{"formula": "Ba2S3Zn", "sg": "Pnma", "xc": "r²SCAN+rVV10", "per cent change in a-axis length for a unit-cell volume change of 1 per cent": 0.33, "relative change in lattice constant b (%) for a volume expansion of 1%": 0.38, "relative change in cell parameter c (%) for a relative volume change of 1%": 0.28}
{"formula": "molybdenum dioxydifluoride", "sg": "Cmcm", "case": "free holes", "xc": "HSE06+SOC", "300 K Seebeck coefficient when doped to 1e+18 carriers per cubic centimeter [uV/K]": 661, "300 K Seebeck coefficient when doped to 1e+19 carriers per cubic centimeter [uV/K]": 463, "300 K Seebeck coefficient when doped to 1e+20 carriers per cubic centimeter [uV/K]": 264, "300 K Seebeck coefficient when doped to 1e+21 carriers per cubic centimeter [uV/K]": 78}
{"formula": "K2Pb2O3", "sg": "I213", "xc": "DFT (r2SCAN)", "maximum polar-mode LO frequency ωLO [cm⁻¹]": 619}
{"formula": "Sr2ZnSbN", "sg": "P21/m", "xc": "HSE06+SOC", "σ/τ (undoped, best-conducting axis, 600 K) [×10¹⁸ per Ω m s]": 0.0014, "σ/τ (undoped, best-conducting axis, 900 K) [×10¹⁸ per Ω m s]": 0.066, "σ2/τ (undoped, 600 K) [×10¹⁸ per Ω m s]": 0.00026, "σ2/τ (undoped, 900 K) [×10¹⁸ per Ω m s]": 0.011, "undoped conductivity-to-relaxation-time ratio in the third most conductive principal direction at 600 K [×10¹⁸ per Ω m s]": 0.00017, "undoped conductivity-to-relaxation-time ratio in the third most conductive principal direction at 900 K [×10¹⁸ per Ω m s]": 0.0070}
{"formula": "Ba3ZnRu2O9", "sg": "P-3m1", "case": "at 600 K", "xc": "DFT (r2SCAN)", "percentage ratio of third-order to harmonic forces under classical thermal sampling": 23, "four-phonon percentage of the total scattering rate of heat-carrying phonons": 13, "percentage contribution of tunneling to thermal conductivity": 23}
{"formula": "calcium chromate(V)", "sg": "C2", "xc": "r²SCAN+U and HSE06", "elastic stiffness constant C44 [GPa]": 10.2, "elastic stiffness constant C55 [GPa]": 25.9, "elastic stiffness constant C66 [GPa]": 33.1, "elastic stiffness constant C15 [GPa]": 2.2, "elastic stiffness constant C25 [GPa]": 1.2, "elastic stiffness constant C35 [GPa]": 11.8}
{"formula": "Cl9Rb3Ru2", "sg": "P63/mmc", "case": "at 300 kelvin", "xc": "r²SCAN+rVV10", "median free path of the heat carriers [nm]": 11, "v_median of heat-carrying phonons [km/s]": 1.6, "median lifetime of heat-carrying phonons [ps]": 6.3}
{"formula": "matlockite-type calcium hydride chloride", "xc": "hybrid DFT (HSE06)", "optical dielectric constant": 3.48, "index of refraction (n)": 1.87, "birefringence Δn": 0.008, "reflectance in the transparent region below the gap": 0.091, "electronic contribution to the polarizability [Å³ per formula unit]": 5.41}